{"formula": "Li5CoN2", "sg": "Pmmm", "xc": "r2SCAN meta-GGA", "calculated energy band gap [eV]": 0.3}
{"formula": "Lu2CuPS2", "sg": "C2, no. 5", "xc": "HSE06 hybrid DFT", "calculated energy band gap [eV]": 0.8}
{"formula": "RaCd2P2", "sg": "I4/mmm, no. 139", "xc": "DD-RSH-CAM with spin-orbit coupling", "calculated energy band gap [eV]": 0.9}
{"formula": "PbBiSbTe4", "sg": "R3m, no. 160", "xc": "HSE06 hybrid DFT", "calculated energy band gap [eV]": 0.9}